Computed values

TASK predicts that interstitial O near the interface of HfO₂/SiO₂ on Si(001) (2.0 Å into the amorphous SiO2 from interface 2, the first interface of SiO2 with HfO2, bonded to 2 Hf + 1 Si at charge -2) (remark: one site in one model; shallow levels aren't counted; the defect moves or rebonds away from this site) has a q for all E_F within the Si band gap of -2 e.

HSE06 ΔSCF on r2SCAN+rVV10 geometries predicts that a surface O atom (bonded to H and Ti, and to Zr of the adsorbate; 0.3 Å above the adsorbate-free surface's top heavy atom) beside the adsorbed product of the step O-H* + ZrCl4 → O-ZrCl3* + HCl on TiO₂(001) (anatase, hydroxylated, terminal OH at 4.7 nm⁻²) (coverage 0.78 × 10¹⁴ cm⁻²) (remark: its lab check passed, but had no case like this; the real surface's full reconstruction is left out; the product may have lower forms) has an O 1s core ionization energy (relative to the vacuum level of the surface with no adsorbate, calibrated using one experimental peak) of 537.64 eV and an O 1s relative binding energy (substrate line set to zero) of 1.88 eV.

HISS predicts that a nitrogen dopant on an oxygen site (N_O) in A-type lanthanum oxide (net magnetization 0 μB (q = +7), 1 μB (q = +6), metastable geometry for q = +7) (remark: it has rearranged away from the named sites; a lower electronic state was found; one charge is never the lowest (negative U); an unsure charge correction; other motions may carry the capture; such barriers missed their lab check, and real ones can be far lower) has a ΔE_b for e⁻ capture (Marcus), initial charge state +7 of 2.18 eV.

r2SCAN+rVV10 predicts that vacancy-compensated Sc-doped Hf₀.₅Zr₀.₅O₂ in the antipolar Pbca structure, 12.5% Sc on cation sites, 3.12% V_O on O sites (epitaxially strained to the (001) plane of the polar phase at 0% biaxial strain, in its own lowest-energy orientation, single Hf₁₄Zr₁₄Sc₄O₆₂ SQS) (remark: not checked against measurements) has a shortest axis of the pseudocubic unit cell of 5.044 Å, a median of the three pseudocubic lattice parameters of 5.080 Å and a max(a_pc, b_pc, c_pc) of 5.216 Å.

r2SCAN+rVV10 on rescaled r2SCAN geometries gives the bound F–vacancy pair, with the vacancy on the Ta site, in Ta₄N₅ (I4/m) (F with 2 Ta and 3 N neighbors, incl. Ta vacancy formation, μ_F from HF with H₂ as product, μ_Ta from pure Ta) (remark: not checked against measurements) a solution energy without ZPE correction of 3.86 eV and an energy of solution corrected for zero-point vibrations using r2SCAN frequencies of 3.82 eV.

harmonic transition-state theory on rev-vdW-DF2 predicts that the CH₃O* → HCHO* + H* step on a θ-CuAl₂(101) slab with mixed Al/Cu termination (remark: this method missed its lab check on barriers) has a log10 of the forward rate constant in s⁻¹ at 200 °C of -4.2, a log10 of the forward rate constant in s⁻¹ at 300 °C of -1.3, a log10 of the forward rate constant in s⁻¹ at 400 °C of 0.7 and a log10 of the backward rate constant in site⁻¹ s⁻¹ at 300 °C and unit coverages of 4.6.

r2SCAN gives a Ge3≡Ge• dangling bond near the HfO₂/Ge(001) interface (0.7 Å into the Ge from interface 2, the lower (001) face of Ge against HfO2, total charge 0, reaction: Ge-H → bare Ge + H in a nearby bond) (remark: one path at one site in one model; not checked against measurements) an activation energy of the forward reaction of 1.77 eV, a reverse barrier of 0.51 eV and a total-energy change from initial to final state of 1.26 eV.

DD-PBE0 gives substitutional N on the O site in amorphous In-Zn-O (In:Zn = 5:1) (3-fold O site, pre-defect bonds to In of 2.04/2.07/2.11 Å) (remark: a learned potential made the glass; not checked against measurements, and a related check on crystals missed; a single hole may be bound too weakly; one site in one model; includes a lasting rearrangement of the glass) a (0/-1) thermodynamic transition level below the conduction band edge of 0.18 eV and a (0/-1) thermodynamic transition level above the valence band edge of 2.30 eV.

PBEsol + harmonic transition-state theory on rescaled r2SCAN geometries and vibrations predicts that P migration by the interstitial mechanism in TiSi (Pnma) (in the fastest direction, along [010]) (remark: not checked against measurements; most of the impurity would be trapped at vacancies, so a measured diffusivity would be lower) has a common logarithm of the diffusion constant in m² s⁻¹ at 100 °C of -27.5, a common logarithm of the diffusion constant in m² s⁻¹ at 400 °C of -18.3, a common logarithm of the diffusion constant in m² s⁻¹ at 800 °C of -14.0, an Arrhenius activation energy E_a of diffusion at 400 °C of 1.54 eV and a log10 of the diffusion pre-exponential factor D_0 (m²/s) at 400 °C of -6.7.

r2SCAN predicts that a Zn atom (bonded to 4 O; 3.94 Å from the defect) at an O vacancy (charge 0; the missing O was bonded to 2 Ga and 1 Zn; nearest metals Zn at 1.6 Å, Ga at 1.7 Å, Ga at 2.4 Å, Ga at 3.1 Å and Ga at 3.2 Å) in amorphous Ga-Zn mixed oxide with a molar Ga-to-Zn ratio of 2:1 (remark: not checked against measurements; a learned potential made the glass; with the core hole its sign may differ) has an initial-state contribution to the Zn 1s binding energy shift from the average over Zn atoms in the defect-free film of 0.49 eV and a Zn 1s binding energy shift without final-state effects, relative to the same atom in the absence of the defect of 0.06 eV.

PBEsol gives a kink in the step along [1-11] on the (110) surface of Ta (Im-3m) (unreconstructed, from the vicinal (13 11 -4) surface with kinks 9.5 Å apart and terraces 9.6 Å wide, mean over the Ta atoms with 8 neighbours within 3.41 Å) a z − z_bulk (z along the outward normal of the vicinal surface) of -0.22 Å, a mean signed deviation of bond lengths from their bulk values of -3.0 % and a mean energy of the filled d states (E_F set to zero) of -1.54 eV.

LDA predicts that polar orthorhombic (Pca21) ZrO₂ with La on 6.25% of the cation sites and Mo on 3.12% of the cation sites (zero stress, single Zr₂₉La₂MoO₆₄ SQS, homogeneous polarization switching via the tetragonal phase) (remark: not checked against measurements) has an energy barrier for polarization reversal of 28.8 meV per formula unit, an energy difference between the reversed and initial states at fixed dopant positions of -10.6 meV per formula unit and a P_s along c (ΔP/2) of 53.5 μC cm⁻².